Calculated properties

- CsRb2InBrCl3 in Pm: r2SCAN maximum zone-centre phonon frequency ω_max of the modelled cell 144.6 1/cm
- TiCu3 in Pmmn: AM05 computed bandgap energy 0.00 eV
- La3Te2S in P-3m1, No. 164, at 2 GPa: PET-OMat-S (machine-learned potential) average volume per atom 30.0 A^3/atom
- B2 PdAl in Pm-3m: HSEsol computed bandgap energy 0.00 eV
- D03 Fe3Ge, -2.4% uniaxial strain along [111]: PBEsol (remark: without LO-TO splitting) highest Γ-point phonon frequency 296 1/cm
- cubic Laves phase Cr2Nb, +0.5% biaxial strain in the (001) plane: PBEsol+DMFT maximum PM-phase persistent d-shell moment 0.253 μB, maximum instantaneous local moment of a d shell 2.007 μB, quasiparticle mass renormalization 1.265
- AlGaLi2Se2S2 in C2, No. 5: MACE-MPA-0 (machine-learned potential) (remark: without LO-TO splitting) highest Γ-point phonon frequency 404 1/cm
- Ba2BN2Cl in R-3m, No. 166: PBEsol (remark: doubtful) hole conductivity effective mass (directional harmonic mean) 2.209 m_0
- AgLi2SbS4 in I-42m, No. 121: r2SCAN formation energy -0.75 eV/atom
- stannite-type InMn2CuSe4, -1.5% biaxial strain in the (001) plane: PBEsol frequency of the lowest Γ-point optical mode (negative values denote imaginary frequencies) 53.09 1/cm
- Ru5TaSi4 in P4/mmm, No. 123: PET-MAD-S 1.6 (machine-learned potential) Hill shear modulus 104.8 GPa, isotropic Young's modulus in the Voigt–Reuss–Hill (VRH) scheme 272.1 GPa, second-order elastic constant C11 397.7 GPa, second-order elastic constant C12 119.5 GPa, second-order elastic constant C13 150.4 GPa, second-order elastic constant C33 385.1 GPa
- InKS2 in R-3m, No. 166: r2SCAN (remark: without LO-TO splitting) highest Γ-point phonon frequency 289 1/cm
- V3Ta2HfC6 in P4/mmm, No. 123: r2SCAN DOS within ~0.4 eV of E_F 0.483 states/eV per atom
- Ba2PtZn in Amm2: PET-OMAD-S (machine-learned potential) (remark: without LO-TO splitting) highest Γ-point phonon frequency 167 1/cm
- BiPbO2F in P21/m, No. 11, +1.5% uniaxial strain along [001], other dimensions held: HSE06+BSE RI at 589 nm (incl. excitons) 2.411
- Cu4Fe2SiGeS8 in Pm: BEEF-vdW (remark: doubtful: it includes the strain energy of another functional's geometry) formation energy -0.42 eV/atom